{"formula": "gaseous B(OH)", "case": "name: hydroxoboron", "xc": "ωB97X-D3(BJ)", "zero-point energy E_ZP [eV]": 0.364}
{"formula": "gaseous MoO2Cl(OtBu)", "case": "name: (tert-butoxo)chlorodioxomolybdenum", "xc": "ωB97X-D3(BJ)", "zero-point energy E_ZP [eV]": 3.676}
{"formula": "gaseous MoF5(NH2)", "case": "name: amidopentafluoromolybdenum", "xc": "ωB97X-D3(BJ)", "zero-point energy E_ZP [eV]": 1.066}
{"formula": "gaseous BCl(OH)2", "case": "name: chlorodihydroxyborane", "xc": "ωB97X-D3(BJ)", "zero-point energy E_ZP [eV]": 0.970, "lowest harmonic frequency [1/cm]": 338, "harmonic wavenumber of the highest-frequency mode [1/cm]": 3914}
{"formula": "gaseous C2F5CH=CH2", "case": "name: 3,3,4,4,4-pentafluoro-1-butene", "xc": "ωB97X-D3(BJ)", "zero-point energy E_ZP [eV]": 1.920}
{"formula": "gaseous FeS2", "case": "name: iron disulfide", "xc": "ωB97X-D3(BJ)", "remark": "a ground state's spin is unsure", "zero-point energy E_ZP [eV]": 0.057}
{"formula": "gaseous Ta(NtBu)Br2⁺", "case": "singlet, cation of: dibromo(tert-butylimido)tantalum", "xc": "ωB97X-D3(BJ)", "zero-point energy E_ZP [eV]": 3.522}
{"formula": "gaseous HfCp2Me", "case": "name: bis(cyclopentadienyl)(methyl)hafnium", "xc": "ωB97X-D3(BJ)", "zero-point energy E_ZP [eV]": 5.550}